Calculated properties

At the GGA-PBEsol level, TaNi4H4 (I4/m) shows a density of 10.35 g/cm³, an energy above competing phases of 45 meV/atom and a states at Fermi level of 0.60 per eV per atom.
At the r²SCAN level, half-Heusler ScAuSn (F-43m) shows a density of 8.87 g/cm³, an energy above competing phases of -165 meV/atom and a cohesive energy of 4.39 eV/atom.
At the r²SCAN level, the (40-1) surface of Zn2Sn2AsP3 (C2) shows a surface energy of 0.85 J/m2.
At the r²SCAN level, Ir4Ga8Si (Cmce) shows a net magnetic moment of 0.00 μB/atom.
According to r2SCAN, for the best-conducting or the mean polarisation, LiHf2ZrN4 (P4/mmm) has an energy of the lowest plasmon for the best-conducting or the mean polarisation of 1.80 eV.
At the r²SCAN level, ScCuSi2As4 (I-4) shows a density of 4.32 g/cm³, an energy above competing phases of 161 meV/atom and a cohesive energy of 3.90 eV/atom.
At the r2SCAN, with independent particles level, Mo3AlGe3Si2 (C2) shows a film's extinction coefficient k at 365 nm of 2.37 and a film's refractive index n at 365 nm of 3.98.
At the HSE level, K2(NO3)(N3) (Pmn21) shows a calculated least direct gap of 4.38 eV.
At the r²SCAN level, Mg4SnAs2Se3 (I-4m2) shows a volume of 26.8 Å³/atom.
At the r²SCAN level, the (10-10) facet of LiPtGa (P63/mmc) shows a work function of 2.67 eV.
At the r2SCAN+rVV10 level, Y5Bi4Te5 (I4/mmm) shows a bulk modulus of 59 GPa.
According to r²SCAN, the (100) facet of ZnAl2SnN4 (I-4) has a surface energy of 2.86 J/m2.
According to r2SCAN+rVV10, HgNbHS2 (P-6m2) has a volume of 17.6 Å³/atom.
At the HSE level, Li2Ra2(SO4)3 (P213) shows a calculated least direct gap of 7.30 eV and a density of 4.83 g/cm³.
According to r²SCAN, Co3IrGe3Sb6Te3 (R-3) has a bulk modulus of 91 GPa.
According to r²SCAN, the (114) surface of MnAg3 (Imma) has a surface energy of 1.06 J/m2.
According to r²SCAN, Li2Cu4GeSi (P4/mmm) has a volume of 12.0 Å³/atom.
At the r2SCAN, intrinsic part, bands filled at 300 K level, Bi2Te (P-3m1) shows a spin Hall conductivity in r2SCAN with the spin along its own flow of 52 ħ/e S/cm and a spin Hall conductivity in r2SCAN of 69 ħ/e S/cm.
At the r2SCAN+rVV10 level, In6SnS8 (Fm-3m) shows a density of 5.32 g/cm³, an energy above competing phases of 138 meV/atom, a cohesive energy of 3.50 eV/atom and a states at Fermi level of 0.31 per eV per atom.
According to r2SCAN+rVV10, (NO)(CO2)(BF4) (P21/m) has a formation energy of -1.84 eV/atom.
At the r²SCAN level, the (10-10) facet of Li6Pd5As (P-62m) shows a surface energy of 0.81 J/m2.
At the strained cells' stresses (r2SCAN+rVV10) level, Sr2ZnAs2 (Ibam) (temperature: 600, bands: hse06, carriers: holes, doping: 19) shows a longitudinal modulus, as AMSET was given it of 89 GPa.
According to r2SCAN+rVV10, LiZrPtTl (F-43m) has a volume of 17.4 Å³/atom.
At the r²SCAN level, Ba2Pd(PO4)2 (C2/m) shows a density of 4.46 g/cm³, an energy above competing phases of 6 meV/atom and a cohesive energy of 5.54 eV/atom.